Simulation summary

At the TM level, Hf2ZrScNb4 in Cm (remark: doubtful: it includes the strain energy of another functional's geometry) shows an E_rel (reference: Cmm2 ordering, 0% unlike pairs) of 7.378 meV per atom.